Relaxed structures from a DFT study of these cases:
- an O vacancy with added S near the interface of amorphous Al2O3 on β-Ga2O3(-201)
- an O vacancy near the interface of amorphous Al2O3 on β-Ga2O3(-201)

They can include metastable forms and reference structures, such as a clean host or a free molecule. Learned potentials proposed many of the starting structures, and made any amorphous part.

A periodic cell (Al48Ga60O161S, charge +2), relaxed in r2SCAN:
270
Lattice="10.5862 0 0 0.3246 10.5813 0 0 0 25.3893" pbc="T T T"
Al 0.481 9.955 0.042
Ga 5.981 8.695 0.131
Ga 3.699 6.663 0.234
Ga 7.844 0.158 0.426
Ga 9.896 2.267 0.361
Ga 1.711 4.245 0.451
O 3.399 4.862 0.826
O 5.465 6.95 0.786
O 7.62 9.086 1.035
O 1.006 2.681 1.087
O 6.221 4.024 1.146
O 0.424 5.527 1.075
O 4.778 9.961 1.101
O 9.604 0.484 1.187
O 3.901 1.924 1.232
O 8.404 6.142 1.163
O 6.658 1.442 1.253
O 2.619 7.699 1.283
O 10.5 8.501 1.313
O 1.861 10.439 1.319
O 8.829 3.395 1.413
Ga 6.469 5.885 2.018
Ga 4.354 3.76 2.087
Ga 2.088 1.603 2.233
Ga 1.049 7.188 2.243
Ga 8.701 8.027 2.185
Ga 3.225 9.28 2.161
Ga 5.079 0.792 2.412
Ga 7.28 2.898 2.47
Ga 9.389 4.949 2.482
Ga 10.85 10.112 2.636
O 4.953 5.307 3.129
O 2.777 3.206 3.17
O 7.132 7.359 3.156
O 3.325 0.384 3.292
O 5.515 2.524 3.328
O 9.903 6.712 3.26
O 7.671 4.636 3.354
O 2.077 6.03 3.431
O 4.29 8.189 3.419
O 1.496 8.827 3.407
O 0.639 1.075 3.495
O 9.268 9.444 3.461
O 6.457 10.257 3.512
O 8.326 1.768 3.602
O 10.524 3.93 3.578
Ga 3.791 6.493 3.945
Ga 5.993 8.533 4.002
Ga 7.799 0.1 4.147
Ga 10.013 2.261 4.144
Ga 1.665 4.354 4.063
Ga 3.186 0.508 5.143
Ga 9.75 6.865 5.124
Ga 5.375 2.634 5.18
Ga 7.556 4.753 5.197
Ga 1.378 8.935 5.24
O 4.881 0.952 5.724
O 9.254 5.197 5.742
O 7.063 3.074 5.764
O 0.838 7.267 5.754
O 3.055 9.426 5.762
O 4.218 3.82 5.942
O 1.483 4.472 5.935
O 6.405 5.942 5.944
O 3.659 6.592 5.862
O 8.602 8.036 5.942
O 5.855 8.697 5.893
O 7.681 0.245 5.993
O 2.051 1.693 5.965
O 9.865 2.372 5.999
O 10.788 10.142 5.984
Ga 4.841 5.367 6.919
Ga 1.889 6.213 6.945
Ga 7.046 7.473 6.935
Ga 4.089 8.332 6.925
Ga 0.495 1.11 6.971
Ga 8.099 2.003 7
Ga 2.666 3.231 6.952
Ga 10.283 4.122 6.977
Ga 9.226 9.564 6.967
Ga 6.243 10.461 6.954
O 9.307 0.746 7.999
O 6.539 1.418 8.008
O 0.908 2.878 7.998
O 8.729 3.542 8.023
O 3.09 4.998 7.978
O 0.346 5.629 8.023
O 5.266 7.104 7.962
O 2.523 7.75 7.968
O 7.448 9.205 7.976
O 4.709 9.866 7.986
O 1.512 0.049 8.236
O 3.682 2.177 8.215
O 5.864 4.316 8.221
O 8.064 6.419 8.225
O 10.243 8.505 8.238
Ga 3.221 0.48 8.74
Ga 5.377 2.624 8.736
Ga 7.564 4.743 8.756
Ga 9.767 6.821 8.783
Ga 1.366 8.933 8.754
Ga 9.188 0.852 9.838
Ga 0.776 3.008 9.84
Ga 2.932 5.127 9.821
Ga 5.135 7.235 9.806
Ga 7.324 9.32 9.818
O 0.271 1.342 10.441
O 4.614 5.578 10.432
O 6.816 7.659 10.436
O 8.996 9.771 10.441
O 2.457 3.462 10.455
O 3.086 0.611 10.619
O 8.029 2.056 10.616
O 5.244 2.736 10.614
O 7.461 4.862 10.648
O 3.966 8.403 10.602
O 1.215 9.054 10.629
O 6.151 10.519 10.585
O 10.204 4.192 10.66
O 1.791 6.301 10.668
O 9.634 6.935 10.674
Ga 1.317 0.24 11.612
Ga 6.451 1.468 11.562
Ga 3.509 2.363 11.645
Ga 8.648 3.591 11.6
Ga 5.665 4.505 11.586
Ga 2.424 7.835 11.637
Ga 4.602 9.94 11.584
Ga 0.245 5.723 11.678
Ga 7.852 6.588 11.67
Ga 10.06 8.697 11.656
O 6.844 3.242 12.612
O 2.829 9.566 12.644
O 10.668 10.256 12.642
O 4.695 1.125 12.697
O 1.97 1.761 12.672
O 4.182 3.884 12.747
O 6.294 6.002 12.709
O 8.51 8.098 12.692
O 7.455 0.42 12.829
O 9.069 5.365 12.818
O 0.648 7.511 12.798
O 5.629 8.877 12.823
O 9.656 2.572 12.892
O 1.264 4.649 12.892
O 3.421 6.803 12.943
Ga 7.327 9.302 13.347
Ga 9.159 0.861 13.357
Ga 0.796 2.959 13.384
Ga 5.123 7.228 13.436
Ga 2.955 5.102 13.453
Al 6.321 3.328 14.266
Al 2.727 9.677 14.396
Al 4.595 1.101 14.485
Al 9.132 5.752 14.553
Al 0.557 7.675 14.602
O 4.363 10.085 14.926
O 6.191 1.706 14.981
O 1.256 0.2 15.156
O 8.963 0.826 15.186
S 8.383 3.636 15.158
O 5.514 4.559 15.239
O 10.752 6.03 15.155
O 2.146 8.212 15.178
O 7.206 9.406 15.212
O 0.856 2.838 15.255
O 2.822 5.03 15.266
O 7.932 6.748 15.335
O 5.265 7.353 15.306
O 3.568 2.29 15.358
O 9.941 8.734 15.436
Al 1.993 1.609 15.94
Al 6.358 6.081 15.921
Al 7.193 0.472 15.967
Al 3.992 3.913 16.161
Al 5.485 9.001 16.167
Al 10.44 10.339 16.188
Al 10.081 2.77 16.426
Al 8.406 8.249 16.422
Al 1.425 5.244 16.495
O 8.168 2.998 16.728
O 5.578 0.107 16.966
Al 2.324 8.326 16.983
O 10.618 1.312 17.215
O 10.631 4.231 17.28
O 3.926 9.037 17.274
O 8.616 10.345 17.266
O 6.895 5.358 17.424
O 1.51 6.815 17.385
O 6.724 8.117 17.363
O 2.587 1.005 17.534
O 2.697 4.242 17.469
O 0.996 9.447 17.47
O 5.109 3.567 17.699
O 9.306 7.24 17.713
Al 4.091 0.124 17.916
Al 6.945 3.609 18.126
Al 1.074 0.392 18.323
Al 8.201 6.037 18.4
Al 0.347 7.488 18.734
Al 3.836 4.176 18.778
Al 7.811 0.485 18.89
O 6.747 1.963 18.963
Al 10.243 4.202 19.016
O 8.484 4.347 18.982
Al 6.601 8.3 19.153
O 4.442 0.484 19.63
O 10.714 5.828 19.602
O 2.098 7.947 19.638
O 4.196 5.633 19.666
O 4.902 8.402 19.72
O 7.472 6.853 19.762
O 7.537 9.642 19.764
O 9.173 0.704 19.91
O 0.476 2.918 19.879
O 1.203 0.193 19.986
O 3.504 2.958 20
O 10.302 8.632 19.951
Al 5.283 2.104 20.201
Al 3.603 7.232 20.158
Al 1.964 3.097 20.843
Al 4.44 9.781 20.819
Al 10.554 1.299 20.941
O 5.868 3.757 20.851
Al 1.244 9.127 20.907
Al 9.081 9.616 20.939
Al 5.065 5.332 21.324
Al 0.355 5.871 21.355
Al 8.009 6.521 21.436
O 1.693 4.697 21.678
O 9.269 5.26 21.844
O 4.113 6.883 21.821
O 2.947 9.458 21.781
O 5.482 1.501 21.896
O 10.63 10.263 21.948
O 1.591 1.848 21.967
O 0.94 7.38 22.026
O 8.676 8.05 21.963
O 6.427 6.251 22.095
O 5.58 9.345 22.082
O 9.52 2.229 22.242
O 7.853 0 22.326
Al 5.646 3.137 22.727
O 4.317 4.383 22.693
Al 6.194 0.096 22.752
Al 5.505 7.67 22.846
Al 8.921 3.752 22.908
Al 9.282 0.675 23.247
Al 2.696 4.775 23.175
O 7.213 3.714 23.458
Al 3.13 9.435 23.581
Al 1.759 1.742 23.697
Al 8.652 8.293 23.722
Al 1.018 7.393 23.769
O 6.939 7.973 24.004
O 3.081 0.557 24.102
O 2.095 3.429 24.154
O 2.244 6.154 24.212
O 4.298 8.189 24.197
O 9.902 7.046 24.253
O 1.552 8.979 24.278
O 0.256 1.049 24.37
O 5.296 2.421 24.368
O 9.774 4.158 24.416
O 9.434 9.744 24.415
O 6.221 10.515 24.499
O 8.277 1.688 24.677
Al 4.516 0.989 25.145
Al 6.834 2.895 25.132
Al 9.607 5.663 25.31

A periodic cell (Al48Ga60O161S, charge +3, net moment 1 μB), relaxed in r2SCAN:
270
Lattice="10.5862 0 0 0.3246 10.5813 0 0 0 25.3893" pbc="T T T"
Ga 5.969 8.704 0.137
Al 0.473 9.957 0.052
Ga 3.693 6.67 0.244
Ga 7.835 0.168 0.444
Ga 9.89 2.271 0.373
Ga 1.706 4.245 0.464
O 3.396 4.868 0.807
O 5.462 6.957 0.776
O 7.623 9.082 1.014
O 1.004 2.675 1.076
O 6.211 4.032 1.145
O 0.421 5.529 1.066
O 4.768 9.971 1.103
O 9.597 0.489 1.182
O 6.65 1.453 1.245
O 3.895 1.935 1.238
O 8.4 6.147 1.158
O 2.608 7.712 1.272
O 10.495 8.506 1.303
O 1.853 10.445 1.316
O 8.813 3.407 1.396
Ga 6.464 5.891 2.019
Ga 4.347 3.77 2.089
Ga 2.081 1.61 2.242
Ga 1.044 7.195 2.245
Ga 8.697 8.031 2.187
Ga 3.215 9.286 2.17
Ga 5.067 0.801 2.426
Ga 7.271 2.907 2.475
Ga 9.379 4.957 2.485
Ga 10.846 10.118 2.643
O 4.944 5.317 3.119
O 7.125 7.368 3.145
O 2.765 3.222 3.157
O 3.317 0.391 3.296
O 5.51 2.53 3.329
O 9.899 6.719 3.256
O 7.664 4.641 3.353
O 2.075 6.035 3.422
O 4.287 8.192 3.412
O 1.493 8.833 3.404
O 0.631 1.084 3.491
O 9.26 9.453 3.45
O 6.458 10.259 3.5
O 8.325 1.771 3.59
O 10.52 3.932 3.564
Ga 3.786 6.498 3.95
Ga 5.988 8.538 4.004
Ga 7.794 0.107 4.149
Ga 10.007 2.268 4.148
Ga 1.657 4.364 4.064
Ga 9.752 6.864 5.126
Ga 3.188 0.506 5.152
Ga 5.377 2.634 5.186
Ga 7.558 4.752 5.201
Ga 1.38 8.934 5.243
O 4.886 0.949 5.72
O 9.258 5.194 5.736
O 0.842 7.264 5.749
O 7.067 3.072 5.76
O 3.059 9.422 5.758
O 4.218 3.821 5.939
O 1.482 4.472 5.933
O 6.404 5.943 5.939
O 3.659 6.592 5.861
O 8.602 8.037 5.937
O 5.856 8.698 5.891
O 7.683 0.245 5.992
O 2.051 1.694 5.963
O 9.865 2.373 5.999
O 10.789 10.142 5.978
Ga 4.843 5.366 6.918
Ga 1.89 6.213 6.947
Ga 7.048 7.472 6.932
Ga 4.091 8.332 6.928
Ga 0.496 1.109 6.969
Ga 8.101 2.002 7.003
Ga 2.667 3.232 6.951
Ga 10.284 4.121 6.98
Ga 9.228 9.563 6.964
Ga 6.246 10.461 6.956
O 9.311 0.744 7.997
O 6.541 1.417 8.007
O 0.91 2.876 7.997
O 8.731 3.542 8.024
O 3.093 4.996 7.976
O 0.348 5.628 8.022
O 5.27 7.102 7.96
O 2.525 7.749 7.966
O 7.452 9.203 7.974
O 4.711 9.866 7.984
O 1.513 0.049 8.235
O 3.684 2.178 8.214
O 5.866 4.316 8.219
O 8.065 6.419 8.223
O 10.244 8.505 8.236
Ga 3.222 0.48 8.736
Ga 5.379 2.624 8.733
Ga 7.566 4.742 8.755
Ga 9.768 6.82 8.78
Ga 1.368 8.932 8.751
Ga 9.198 0.843 9.835
Ga 0.784 3 9.838
Ga 2.943 5.116 9.82
Ga 5.145 7.225 9.803
Ga 7.335 9.31 9.814
O 0.278 1.336 10.449
O 4.622 5.571 10.436
O 6.823 7.653 10.442
O 9.004 9.765 10.446
O 2.463 3.454 10.462
O 3.093 0.607 10.618
O 8.043 2.046 10.62
O 5.254 2.729 10.613
O 7.469 4.855 10.65
O 3.976 8.394 10.599
O 1.223 9.047 10.628
O 6.162 10.509 10.584
O 10.214 4.182 10.664
O 1.801 6.288 10.669
O 9.641 6.927 10.673
Ga 1.327 0.232 11.608
Ga 6.461 1.46 11.553
Ga 3.518 2.354 11.642
Ga 8.657 3.583 11.599
Ga 5.677 4.496 11.585
Ga 2.435 7.825 11.627
Ga 4.612 9.931 11.571
Ga 0.256 5.712 11.673
Ga 7.863 6.578 11.668
Ga 10.07 8.688 11.651
O 6.859 3.233 12.612
O 2.84 9.559 12.639
O 4.707 1.116 12.689
O 1.984 1.745 12.69
O 4.195 3.872 12.749
O 6.307 5.991 12.717
O 8.523 8.086 12.698
O 10.683 10.243 12.652
O 7.46 0.414 12.833
O 9.081 5.356 12.821
O 0.656 7.498 12.791
O 5.63 8.875 12.83
O 9.663 2.567 12.905
O 1.269 4.642 12.903
O 3.428 6.797 12.944
Ga 9.167 0.851 13.345
Ga 7.334 9.291 13.331
Ga 0.806 2.95 13.386
Ga 2.967 5.092 13.441
Ga 5.131 7.219 13.428
Al 6.345 3.315 14.266
Al 2.741 9.673 14.383
Al 4.613 1.094 14.468
Al 9.149 5.739 14.553
Al 0.566 7.664 14.584
O 4.371 10.088 14.937
O 6.207 1.693 14.982
O 1.267 0.173 15.19
O 8.973 0.806 15.184
S 8.408 3.619 15.168
O 5.537 4.54 15.248
O 10.768 6.024 15.165
O 2.157 8.203 15.16
O 7.217 9.391 15.208
O 0.872 2.817 15.27
O 2.844 5.018 15.258
O 7.954 6.735 15.348
O 5.279 7.343 15.305
O 3.595 2.279 15.358
O 9.962 8.722 15.438
Al 7.215 0.461 15.944
Al 2.027 1.6 15.925
Al 6.372 6.067 15.912
Al 4.013 3.903 16.155
Al 5.504 8.991 16.158
Al 10.457 10.328 16.171
Al 10.101 2.755 16.446
Al 8.416 8.248 16.411
Al 1.448 5.225 16.477
O 8.184 2.99 16.745
Al 2.354 8.312 16.943
O 5.609 0.095 16.984
O 10.602 1.278 17.241
O 10.653 4.225 17.291
O 3.94 9.03 17.271
O 8.619 10.314 17.262
O 6.901 5.359 17.427
O 1.565 6.796 17.384
O 6.735 8.11 17.369
O 2.597 0.991 17.53
O 2.714 4.223 17.459
O 0.997 9.39 17.511
O 5.127 3.55 17.721
O 9.33 7.255 17.721
Al 4.109 0.119 17.906
Al 6.961 3.612 18.131
Al 1.099 0.371 18.311
Al 8.205 6.052 18.394
Al 0.394 7.491 18.67
Al 7.76 0.443 18.85
Al 3.841 4.173 18.777
O 6.777 1.957 18.985
Al 10.248 4.225 19.018
O 8.493 4.364 18.989
Al 6.574 8.289 19.151
O 4.441 0.49 19.623
O 10.704 5.872 19.605
O 4.168 5.642 19.663
O 2.039 7.956 19.679
O 4.873 8.405 19.719
O 7.475 6.864 19.762
O 7.501 9.637 19.781
O 9.151 0.639 19.913
O 0.458 2.93 19.896
O 10.241 8.7 19.945
O 1.161 0.188 19.984
O 3.49 2.963 20.004
Al 5.273 2.115 20.201
Al 3.571 7.237 20.161
O 5.856 3.768 20.84
Al 4.443 9.792 20.819
Al 1.957 3.117 20.852
Al 10.572 1.312 20.969
Al 1.264 9.161 20.97
Al 8.987 9.655 21.014
Al 5.044 5.339 21.318
Al 0.343 5.881 21.361
Al 7.988 6.523 21.436
O 1.681 4.72 21.68
O 9.257 5.275 21.84
O 4.088 6.893 21.82
O 2.945 9.485 21.791
O 5.456 1.513 21.895
O 1.574 1.857 21.971
O 0.883 7.432 22.006
O 8.668 8.066 21.961
O 10.603 10.272 21.953
O 6.404 6.264 22.084
O 5.579 9.352 22.079
O 9.49 2.23 22.213
O 7.82 0.041 22.338
Al 5.631 3.146 22.733
O 4.303 4.389 22.685
Al 6.156 0.118 22.77
Al 5.486 7.678 22.849
Al 8.903 3.761 22.903
Al 2.688 4.791 23.184
Al 9.262 0.696 23.277
O 7.201 3.721 23.452
Al 3.129 9.453 23.602
Al 1.752 1.757 23.711
Al 1.002 7.411 23.768
Al 8.644 8.286 23.752
O 6.93 7.974 23.993
O 3.074 0.575 24.108
O 2.083 3.445 24.151
O 2.232 6.182 24.187
O 9.892 7.04 24.244
O 4.292 8.204 24.196
O 1.539 8.998 24.264
O 0.241 1.063 24.361
O 5.293 2.421 24.367
O 9.768 4.16 24.398
O 9.426 9.747 24.405
O 6.2 10.514 24.506
O 8.27 1.69 24.669
Al 6.826 2.902 25.142
Al 4.507 0.998 25.164
Al 9.602 5.655 25.311

A periodic cell (Al48Ga60O161S, charge +4), relaxed in r2SCAN:
270
Lattice="10.5862 0 0 0.3246 10.5813 0 0 0 25.3893" pbc="T T T"
Al 0.48 9.958 0.045
Ga 5.963 8.705 0.137
Ga 3.688 6.674 0.22
Ga 7.844 0.166 0.443
Ga 9.896 2.272 0.36
Ga 1.709 4.249 0.459
O 3.4 4.87 0.819
O 5.465 6.95 0.775
O 7.62 9.08 1.024
O 1.006 2.678 1.082
O 6.223 4.028 1.134
O 0.42 5.528 1.076
O 4.771 9.973 1.098
O 9.604 0.486 1.186
O 3.896 1.932 1.232
O 8.398 6.144 1.163
O 6.656 1.449 1.253
O 2.616 7.71 1.28
O 10.498 8.504 1.308
O 1.857 10.444 1.317
O 8.833 3.401 1.419
Ga 6.484 5.881 2.005
Ga 4.351 3.764 2.085
Ga 2.086 1.611 2.24
Ga 8.707 8.028 2.189
Ga 3.216 9.29 2.179
Ga 1.047 7.193 2.253
Ga 5.075 0.805 2.425
Ga 7.276 2.905 2.478
Ga 9.391 4.96 2.495
Ga 10.85 10.12 2.643
O 4.949 5.324 3.11
O 7.12 7.375 3.137
O 2.77 3.223 3.158
O 3.322 0.393 3.292
O 5.509 2.541 3.325
O 7.662 4.649 3.349
O 9.899 6.722 3.261
O 2.083 6.034 3.423
O 4.291 8.192 3.41
O 1.496 8.834 3.405
O 0.635 1.087 3.491
O 9.262 9.454 3.451
O 6.464 10.259 3.495
O 8.329 1.774 3.593
O 10.527 3.932 3.573
Ga 3.79 6.502 3.963
Ga 5.989 8.546 4.016
Ga 1.664 4.363 4.075
Ga 7.796 0.109 4.157
Ga 10.011 2.271 4.158
Ga 9.755 6.865 5.136
Ga 3.191 0.511 5.155
Ga 5.376 2.638 5.19
Ga 7.558 4.754 5.205
Ga 1.383 8.937 5.249
O 4.893 0.948 5.708
O 7.074 3.068 5.747
O 9.262 5.19 5.726
O 0.852 7.259 5.736
O 3.069 9.418 5.742
O 4.214 3.83 5.929
O 1.485 4.475 5.936
O 6.401 5.951 5.928
O 3.662 6.595 5.862
O 8.6 8.043 5.93
O 5.858 8.701 5.892
O 7.684 0.248 5.994
O 2.048 1.7 5.955
O 9.866 2.374 6.003
O 10.787 10.148 5.97
Ga 4.842 5.371 6.928
Ga 7.044 7.477 6.943
Ga 4.091 8.337 6.936
Ga 0.494 1.115 6.981
Ga 8.101 2.006 7.01
Ga 2.665 3.238 6.96
Ga 10.284 4.123 6.988
Ga 1.89 6.215 6.956
Ga 9.225 9.571 6.976
Ga 6.246 10.467 6.963
O 9.311 0.746 7.998
O 6.537 1.425 8
O 0.911 2.879 7.998
O 8.726 3.549 8.016
O 3.093 5 7.977
O 0.342 5.637 8.014
O 5.269 7.106 7.96
O 2.52 7.758 7.957
O 7.451 9.206 7.974
O 4.707 9.874 7.976
O 1.519 0.046 8.222
O 3.69 2.175 8.2
O 5.872 4.314 8.205
O 8.069 6.417 8.211
O 10.249 8.503 8.223
Ga 3.222 0.484 8.748
Ga 5.378 2.628 8.745
Ga 7.565 4.747 8.767
Ga 9.766 6.825 8.792
Ga 1.367 8.936 8.763
Ga 9.196 0.847 9.845
Ga 0.783 3.002 9.847
Ga 2.942 5.12 9.829
Ga 5.144 7.23 9.813
Ga 7.333 9.314 9.824
O 0.283 1.332 10.436
O 2.468 3.451 10.448
O 4.627 5.569 10.424
O 6.828 7.65 10.43
O 9.009 9.761 10.433
O 3.091 0.61 10.618
O 8.036 2.054 10.61
O 5.25 2.733 10.613
O 7.466 4.859 10.65
O 3.97 8.402 10.592
O 1.221 9.051 10.629
O 6.156 10.517 10.575
O 10.208 4.189 10.653
O 1.795 6.297 10.659
O 9.639 6.932 10.673
Ga 1.324 0.236 11.618
Ga 6.458 1.463 11.558
Ga 8.654 3.588 11.602
Ga 5.671 4.501 11.594
Ga 2.431 7.829 11.633
Ga 4.609 9.936 11.579
Ga 3.515 2.359 11.65
Ga 0.252 5.718 11.677
Ga 7.859 6.582 11.677
Ga 10.066 8.692 11.66
O 6.853 3.235 12.611
O 2.839 9.562 12.641
O 10.677 10.25 12.646
O 4.704 1.118 12.69
O 1.978 1.754 12.68
O 4.187 3.879 12.744
O 6.301 5.997 12.713
O 8.518 8.092 12.693
O 7.462 0.413 12.823
O 9.078 5.359 12.816
O 0.655 7.502 12.791
O 5.633 8.874 12.82
O 9.662 2.568 12.894
O 1.27 4.643 12.89
O 3.428 6.798 12.936
Ga 7.333 9.296 13.341
Ga 9.165 0.856 13.353
Ga 0.802 2.955 13.387
Ga 2.961 5.098 13.447
Ga 5.128 7.224 13.432
Al 6.34 3.313 14.268
Al 2.74 9.669 14.39
Al 4.609 1.092 14.474
Al 9.144 5.74 14.553
Al 0.565 7.665 14.591
O 4.374 10.081 14.934
O 6.205 1.691 14.98
O 1.266 0.179 15.178
O 8.972 0.813 15.186
S 8.4 3.621 15.162
O 5.527 4.54 15.244
O 10.764 6.022 15.159
O 2.156 8.2 15.166
O 7.217 9.395 15.211
O 0.868 2.822 15.262
O 2.834 5.022 15.261
O 7.945 6.734 15.339
O 5.274 7.345 15.304
O 3.588 2.28 15.354
O 9.955 8.723 15.438
Al 2.018 1.602 15.925
Al 6.365 6.067 15.909
Al 7.211 0.463 15.953
Al 4.003 3.904 16.152
Al 5.499 8.991 16.162
Al 10.453 10.328 16.177
Al 10.095 2.755 16.433
Al 8.413 8.24 16.407
Al 1.436 5.234 16.484
O 8.177 2.989 16.737
O 5.604 0.098 16.983
Al 2.342 8.311 16.957
O 10.609 1.289 17.232
O 10.643 4.223 17.283
O 3.935 9.03 17.276
O 8.622 10.333 17.268
O 6.893 5.357 17.423
O 1.539 6.802 17.391
O 6.733 8.111 17.366
O 2.598 1 17.531
O 2.709 4.229 17.462
O 1 9.409 17.496
O 5.122 3.547 17.718
O 9.315 7.248 17.719
Al 4.104 0.119 17.904
Al 6.957 3.611 18.115
Al 1.097 0.376 18.303
Al 8.196 6.046 18.393
Al 0.362 7.494 18.699
Al 3.839 4.172 18.774
Al 7.776 0.459 18.86
O 6.762 1.962 18.986
Al 10.24 4.215 19.009
O 8.482 4.357 18.987
Al 6.586 8.294 19.145
O 4.436 0.485 19.626
O 10.705 5.848 19.604
O 4.185 5.63 19.673
O 2.066 7.949 19.669
O 4.889 8.398 19.725
O 7.467 6.856 19.764
O 7.519 9.637 19.778
O 9.142 0.694 19.928
O 0.455 2.928 19.896
O 1.155 0.198 19.982
O 3.497 2.963 20.009
O 10.268 8.658 19.953
Al 5.269 2.106 20.198
Al 3.586 7.229 20.152
Al 1.955 3.115 20.841
Al 4.436 9.781 20.812
Al 10.559 1.315 20.947
O 5.857 3.756 20.869
Al 1.244 9.131 20.933
Al 9.03 9.624 20.969
Al 5.05 5.335 21.325
Al 0.347 5.876 21.351
Al 7.992 6.52 21.431
O 1.684 4.71 21.683
O 4.094 6.889 21.824
O 2.936 9.478 21.781
O 5.462 1.503 21.898
O 9.258 5.272 21.854
O 1.566 1.858 21.968
O 0.904 7.404 22.022
O 8.658 8.06 21.971
O 10.609 10.269 21.952
O 6.413 6.257 22.103
O 5.566 9.347 22.088
O 9.497 2.231 22.232
O 7.834 0.021 22.333
Al 5.632 3.142 22.718
O 4.311 4.391 22.706
Al 6.168 0.104 22.751
Al 5.483 7.671 22.841
Al 8.902 3.767 22.904
Al 2.688 4.784 23.178
Al 9.273 0.676 23.262
O 7.199 3.703 23.46
Al 3.121 9.442 23.581
Al 1.754 1.749 23.702
Al 8.65 8.285 23.742
Al 1.005 7.4 23.77
O 6.928 7.985 24.005
O 3.07 0.562 24.104
O 2.083 3.438 24.155
O 2.235 6.166 24.208
O 4.289 8.195 24.203
O 9.892 7.04 24.257
O 1.543 8.985 24.276
O 0.245 1.055 24.364
O 5.287 2.407 24.368
O 9.756 4.145 24.42
O 9.424 9.744 24.416
O 6.213 10.523 24.501
O 8.273 1.689 24.68
Al 6.828 2.887 25.136
Al 4.495 0.98 25.16
Al 9.603 5.657 25.315
